r2SCAN meta-GGA gives HfZrIrNi intermetallic (space group #216) a density of states within about 0.4 eV of the Fermi level of 0.810 states/eV per atom.
r2SCAN meta-GGA gives a Zn_Al center (6-fold site) in Ti6Al7 intermetallic (space group #166) (1 out of 28) a density of states within about 0.4 eV of the Fermi level of 0.591 states/eV per atom.
MS2 predicts that ZrTe (space group P-6m2) has a density of states within about 0.4 eV of the Fermi level of 0.257 states/eV per atom.
DFT (PBEsol) predicts that Fe substituting for Ni (site 4 of 5) in PtNi7Ge8 (space group Cm) (1 in 14) has a density of states within about 0.4 eV of the Fermi level of 0.325 states/eV per atom.